DFT results

Within r2SCAN on HSE06 geometries, the Mg_Al-V_Al complex in wurtzite aluminum nitride [#186] (charge 0, spin 1, about Cs symmetry, nucleus: Al with 4 N at 1.85 to 1.90 Å, 4.65 Å from the atom with the most spin, mean of 2 alike) (remark: the ground state is unsure; may be spin-contaminated) is found to have a quadrupole coupling constant C_Q(²⁷Al) of 3.29 MHz and a Voronoi spin population of the atom of -0.001 electrons. The point defect Re_Al in α-alumina [#167] (charge +2, spin 1, about C1 symmetry, nucleus: Al with 6 O at 1.81 to 2.05 Å, 2.9 Å from the atom with the most spin) was studied in DD-PBE0 on HSE06 geometries, where its quadrupole coupling constant C_Q(²⁷Al) equals -3.70 MHz and its Voronoi spin population of the atom equals 0.003 electrons.